Calculated properties

Ga₆B in C2/m, #12 / r2SCAN / average volume per atom: 17.4 Å³ per atom
WB₅ in Pmmn, #59, no spin / r2SCAN / formation energy per atom: -0.19 eV per atom
Cu₈O₁₁ (010) in Fdd2, #43 / r2SCAN / E_surf: 1.60 J/m2
Li₄O(O₂) in Pnma, #62 / r2SCAN / net magnetization: 0.00 μ_B/atom